{"formula": "Si₀.₅Ge₀.₅(100)-(2×1) with its dimer atoms each bearing one Cl", "case": "etch step (*Ge)(*Si)GeCl2 + Cl(g) → (*Ge)GeCl3 + *Si• (Cl• breaking the Ge-Si back bond, from the Ge side; once the site has reacted with 1 Cl2), at a site where one Ge atom starts bonded to Cl at 2.18, Cl at 2.27, Si at 2.44, Ge at 2.53 Å, 1.22 nm² cell", "xc": "r²SCAN+rVV10", "remark": "not checked against measurements; includes the strain of a crowded layer; one random arrangement of the alloy; the path was followed in a higher electronic state; without the halogen atom's spin-orbit coupling", "reaction energy from the separated reactants to the product [eV]": -2.24}
{"formula": "reaction Hf(CH3O)(MeCp)* → Hf(MeCp)* + CH3O* on Hf/N-terminated HfN(100)", "xc": "RPBE//rev-vdW-DF2", "remark": "this method puts whole depositions too far uphill", "surface reaction energy ΔE, each adsorbate in its own cell [eV]": 0.42}
{"formula": "reaction N2H4* → 2 NH2* on Ir(211) precovered with 1.6 hfac per nm²", "case": "1.82 nm² cell, hfac: hexafluoroacetylacetonate", "xc": "r²SCAN+rVV10//rev-vdW-DF2", "remark": "not checked against measurements", "surface reaction energy ΔE, each adsorbate in its own cell [eV]": -1.98}
{"formula": "Ge(111), with one Br on each top Ge atom", "case": "etch step (*Ge)2GeBr2 + HF(g) → (*Ge)GeBr2F + *GeH (HF breaking the Ge-Ge back bond; once the site has reacted with 1 Br2), 1.25 nm² cell", "xc": "rev-vdW-DF2//r²SCAN+rVV10", "remark": "not checked against measurements; an adsorbed atom starts beneath the surface; includes the strain of a crowded layer; its electronic state is in doubt; other bonds change too; the path was followed in a higher electronic state", "reaction energy from the separated reactants to the product [eV]": -1.14}
{"formula": "transfer of one hydrogen atom from AlH(CH₃)₂* to the surface, leaving Al(CH₃)₂*, on Al/Ir-terminated IrAl(110) with Ir preadsorbed at an areal density of 15.6 nm⁻²", "case": "surface cell area 1.02 nm²", "xc": "rev-vdW-DF2", "remark": "this method puts whole depositions too far uphill; a bond is so stretched that an adsorbate may be little more than its pieces; a pose with a barely broken bond is lower; an adsorbed state may be short-lived; it may split as it lands", "surface reaction energy ΔE, each adsorbate in its own cell [eV]": -0.12}
{"formula": "reaction SiH3Cl* → SiH3* + Cl* on Si-terminated IrSi(011) (axes b < a < c) precovered with 4.4 PF3 per nm²", "case": "surface cell area 1.57 nm²", "xc": "RPBE//rev-vdW-DF2", "remark": "not checked against measurements; an adsorbed state may be short-lived", "surface reaction energy ΔE, each adsorbate in its own cell [eV]": 0.30}
{"formula": "the reaction H2O* → OH* + H* on Mo(110) precovered with 4.5 N(CH3)2 per nm²", "case": "1.12 nm² cell", "xc": "optB88-vdW//rev-vdW-DF2", "remark": "not checked against measurements", "surface reaction energy ΔE, each adsorbate in its own cell [eV]": -1.46}
{"formula": "reaction (Cp)* → cyclo[CCHCHCHCH]* + H* on Al/Cu-terminated η2-CuAl(001) (axes b < c < a)", "xc": "rev-vdW-DF2", "remark": "not checked against measurements", "surface reaction energy ΔE, each adsorbate in its own cell [eV]": 0.10}
{"formula": "amorphous Ga₂O₃ network", "case": "reaction Ga-O + H2S → Ga-SH + H-O of one molecule with one Ga-O bond, for cleavage of one 1.91 Å bond selected for a low transition-state energy, where the attacked Ga has 5 O neighbors and the departing O has 3 Ga neighbors, with angles of 120° and 121° to the bond at that O", "xc": "r²SCAN on r²SCAN+rVV10 geometries", "remark": "the same calculation in r2SCAN+rVV10 missed its lab check on reaction energies; a learned potential made the glass; other bonds change too; the search is unsure in glasses with a metal; the attacked bond doesn't fully break", "net reaction energy E_rxn (reference: molecule in vacuum and empty glass matrix, negative values favorable) [eV]": 0.85}
{"formula": "the reaction Al(CH3O)Cl* → AlCl* + CH3O* on Al-terminated D023-ZrAl3(110)", "xc": "r²SCAN+rVV10//rev-vdW-DF2", "remark": "this method puts whole depositions too far uphill", "surface reaction energy ΔE, each adsorbate in its own cell [eV]": 0.29}
{"formula": "H₂O(a) → OH(a) + H(a) on the Rh(211) surface with a preadsorbed chlorine density of 5.6 atoms/nm²", "case": "surface cell area 1.07 nm²", "xc": "RPBE//rev-vdW-DF2", "remark": "not checked against measurements", "surface reaction energy ΔE, each adsorbate in its own cell [eV]": 0.54}
{"formula": "decomposition of surface-bound CH₂CH(CH₂)NC(CH₃)NC(CH₂)CH₂ to surface-bound CH₃CNCH(CH₂)CH₂ and CH₂C(CH₂)N on aluminum-terminated NiAl(100)", "xc": "RPBE//rev-vdW-DF2", "remark": "not checked against measurements", "surface reaction energy ΔE, each adsorbate in its own cell [eV]": -0.83}
{"formula": "(110)-oriented GaP surface, otherwise free of adsorbates", "case": "reaction CH3* + H* → CH4(g) (recombinative desorption) at two bonded surface atoms (Ga-CH3 and P-H), 1.25 nm² supercell", "xc": "rev-vdW-DF2//r²SCAN+rVV10", "remark": "not checked against measurements", "ΔE_rxn (to separated products) [eV]": 0.08, "reaction energy to the adsorbed products, before desorption [eV]": -0.08, "ΔE for desorption of the volatile product [eV]": 0.16}
{"formula": "clean (110) surface of In₀.₅Ga₀.₅As", "case": "etch step (*As)(*Cl)GaCl2 → the surface without it + GaCl3(g) (GaCl3 leaving; once the site has reacted with 3 Cl2), 1.46 nm² surface cell", "xc": "HSE06-D3(BJ)//r²SCAN+rVV10", "remark": "not checked against measurements; the alloy is an ordered stand-in", "net reaction energy after product desorption [eV]": 1.35}
{"formula": "ligand dissociation TiO(CH₃CH(CH₃)O)* → TiO* + CH₃CH(CH₃)O* on the N/Ti-terminated (100) facet of TiN", "xc": "RPBE//rev-vdW-DF2", "remark": "this method puts whole depositions too far uphill", "surface reaction energy ΔE, each adsorbate in its own cell [eV]": 1.29}
{"formula": "borophosphosilicate glass with three B and two P to 14 Si (modelled as Si28B6P4O75)", "case": "reaction P=O + HCl → P(Cl)-OH of one molecule with one P=O bond, mean over 3 typical bonds", "xc": "PBE0-D3(BJ) on r²SCAN+rVV10 geometries", "remark": "the same calculation in r2SCAN+rVV10 missed its lab check on reaction energies; the glass is a bond-switching model; many such bonds gave no path; at some sites it includes a lasting rearrangement of the glass", "net reaction energy E_rxn (reference: molecule in vacuum and empty glass matrix, negative values favorable) [eV]": 0.78}